Simulation summary

Compound; Symmetry; System; Method; Formation energy E_f [eV]
rhombohedral Sn26Cu5Pd21Zr26; R3; neutral vacant Zr site (Va_Zr), Zr-rich; r²SCAN; 0.46
NbAsO5; P-1; neutral O vacancy, O-rich; r²SCAN; 2.80
orthorhombic In2Na3P3; Cmc21; neutral vacant In site (Va_In), In-rich; r2SCAN+rVV10; 3.11
YMoS3; R-3; neutral Mo vacancy, Mo-rich; r²SCAN; 1.40
Sr4V3O10; I4/mmm; neutral O vacancy, O-rich; r²SCAN; 4.23
tetragonal Co2Y2CaSi3O12; I41/acd; neutral vacant O site (Va_O), O-rich; r2SCANh; 6.10
trigonal Pt2CuSe6; P-31m; neutral vacant Se site (Va_Se), Se-rich; r2SCAN+D4; 1.51
rhombohedral ordered In0.5Al0.5BO3; R-3; neutral vacant O site (Va_O), O-rich; HSE06; 6.04
SrSn2Bi; R-3m; neutral Bi vacancy, Bi-rich; r2SCAN+rVV10; 0.45
tetragonal AgYCa2Te4; I4/mmm; neutral vacant Te site (Va_Te), Te-rich; r2SCAN+rVV10; 2.62
trigonal Ge5As2Te8; P-3m1; neutral vacant Te site (Va_Te), Te-rich; r2SCAN+rVV10; 1.44
rhombohedral HfMgGe3O9; R-3; neutral vacant O site (Va_O), O-rich; r²SCAN; 5.30